PBEsol gives MnNi3Pd in I4mm, tetragonal a magnetization M of 0.89 μ_B/atom.
r²SCAN gives Pb3ZnHg2Te6 in Cmmm an atomic volume of 31.1 Å^3/atom.
PET-OMat-S (machine-learned potential) predicts that TiPt7 in P-6m2, hexagonal has a bulk elastic modulus of 235 GPa.
HSE06 predicts that PbAuF5 in P-1, triclinic has a bulk elastic modulus of 10 GPa.
PBEsol+DMFT predicts that Fe5In in Cmmm, orthorhombic has a largest paramagnetic-state d-shell local moment at long times of 2.317 μ_B and a maximum short-time (τ = 0) d-shell moment of 2.622 μ_B.
rVV10 gives Sn2Ti2S3Te5 in P3m1, trigonal a density of states within about 0.4 eV of the Fermi energy of 0.687 states/eV per atom.
vdW-DF gives Ba2CaNbS6 in C2/m, monoclinic a density of states within about 0.2 eV of the Fermi energy of 0.827 states/eV per atom.
r²SCAN predicts that BaMgAuSi2 in I-4m2 has a second-order elastic constant C33 of 129.1 GPa, a second-order elastic constant C44 of 61.31 GPa, a Poisson's ratio from the Hill-averaged bulk and shear moduli of 0.219, a longitudinal wave speed cL in a polycrystal of 4.609 km s⁻¹, an aggregate shear-wave velocity VS of 2.765 km s⁻¹ and a Debye temperature ΘD from the average sound velocity of 325.3 K.
HSE06 predicts that MnFe2B4 in Immm, orthorhombic (remark: doubtful: it includes the strain energy of another functional's geometry) has a heat of formation of -0.03 eV atom⁻¹.
HSE06 gives calcium ferrite-type CaAl2O4 a computed band gap Eg of 6.77 eV.
AM05 predicts that In3As2Sb in P-3m1, trigonal ([0001] axis strained uniaxially by -2.4%) has a density of states within about 0.2 eV of the Fermi energy of 0.475 states/eV per atom.
r²SCAN+D3(BJ) predicts that Ta2Mo2S7Te in P3m1, trigonal (uniaxial ε_[1-100] = +1%, ε⊥ = 0) has a mean nearest-neighbor separation of 2.464 angstrom, a distance from molybdenum to the closest atom in its first coordination shell of 2.406 angstrom and a distance from Mo to its farthest first-shell neighbor of 2.708 angstrom.
HSE06 predicts that NbCrSe5 in P21/m, monoclinic has a largest atomic spin magnetic moment of 3.101 μ_B.
Stillinger-Weber (force field) gives CdHgSSe in P3m1, trigonal ((0001) biaxial strain, ε = -0.8%) an atomic volume of 26.2 Å^3/atom.
PET-OMat-S (machine-learned potential) gives Hf2TaCo9 in R-3m, rhombohedral (remark: without LO-TO splitting) a highest phonon wavenumber at q = 0 (without LO–TO splitting) of 357 cm⁻¹.
mTASK predicts that HfTa2Rh3Zn6 in Cmm2, orthorhombic has a density of states within about 0.4 eV of the Fermi energy of 0.389 states/eV per atom.
LDA predicts that Pt2PdSe6 in P-31m (P-31m order with 33% unlike pairs) has a density of states within about 0.4 eV of the Fermi energy of 0.343 states/eV per atom.
AM05 predicts that Ag2AuAl in P4/mmm, tetragonal has a second-order elastic constant C13 of 124.5 GPa, a second-order elastic constant C33 of 128.2 GPa, a Poisson's ratio from the Hill-averaged bulk and shear moduli of 0.402, a longitudinal wave speed cL in a polycrystal of 3.827 km s⁻¹, an aggregate shear-wave velocity VS of 1.551 km s⁻¹ and a Debye temperature ΘD from the average sound velocity of 205.7 K.
r²SCAN gives CuGeBi2 in I-42d, tetragonal a density of states within about 0.2 eV of the Fermi energy of 0.451 states/eV per atom.
rigid-ion Morse (force field) gives BaCa5ZrO8 in Immm, orthorhombic a bulk elastic modulus of 90 GPa.
PBEsol predicts that InAl3Sb2As2 in R3m, rhombohedral ((0001) biaxial strain, ε = -0.75%) has an atomic volume of 26.9 Å^3/atom.
r²SCAN gives InAl5SbAs5 in P3m1 a computed band gap Eg of 1.00 eV.
PBEsol predicts that Hf2Mn4Al3 in P-3m1 has a density of states within about 0.2 eV of the Fermi energy of 0.627 states/eV per atom, a spin polarization P close to the Fermi level of -92.71 %, a largest atomic spin magnetic moment of 1.408 μ_B, a MAE (positive for easy axis) of 0.151 meV atom⁻¹, a magnetocrystalline anisotropy energy density (positive for an easy axis) of 1.752 MJ/m³ and a M_orb for the most magnetic atomic species of 0.018 μ_B.
PBEsol predicts that TiZnAu in I4mm, tetragonal has a D_calc of 10.97 g cm⁻³, a mean nearest-neighbor separation of 2.718 angstrom, an a of 2.979 angstrom, a lattice parameter c of 10.58 angstrom and an average of the 10 shortest interatomic distances from the Zn site of 2.774 angstrom.
LDA predicts that potassium hexafluoroantimonate (KSbF6) in Fm-3m, cubic ([001] axis strained uniaxially by +1%) has an average electron effective mass of 0.92 m_0.
r²SCAN predicts that Cs2CuBrCl6 in I4/mmm, tetragonal ([001], [100] shear strain component = +1.5%) has a strain energy Es of 0.085 meV atom⁻¹ and a shear stress of 0.068 GPa.
LDA (VWN) predicts that NaScAsH in P63mc has a computed band gap Eg of 0.41 eV.
PBEsol predicts that Na3VSe4 in Immm has an average electron effective mass of 1.56 m_0.
r²SCAN-L predicts that SnGeO3 in R-3, rhombohedral has an average electron effective mass of 0.93 m_0.
PBEsol gives V2MoGe2 in P4/mbm, tetragonal a minimum optical phonon frequency ω_min at the Γ point (imaginary modes negative) of 87.57 cm⁻¹.
PET-OMat-S (machine-learned potential) gives Mn3Co4Al in Cmcm, orthorhombic a GH of 96.03 GPa, an E_Hill of 248.4 GPa, a largest normal-mode wavenumber at the simulation cell's Brillouin-zone center of 351.5 cm⁻¹, a total energy with respect to the I4/mmm-ordered phase of 2.902 meV atom⁻¹, a Poisson's ratio from the Hill-averaged bulk and shear moduli of 0.293 and a longitudinal wave speed cL in a polycrystal of 6.515 km s⁻¹.
r²SCAN gives SnCdTeSe in P4/mmm, tetragonal a density of states within about 0.2 eV of the Fermi energy of 0.156 states/eV per atom and a ⟨vF⟩ of 7.943 10⁵ m/s.